Simulation summary

Calculations on ThBi (Pm-3m) with r2SCAN+rVV10 yield an elastic constant (C11) of 142 GPa, an elastic constant (C12) of 43.5 GPa and an elastic constant (C44) of 31.6 GPa.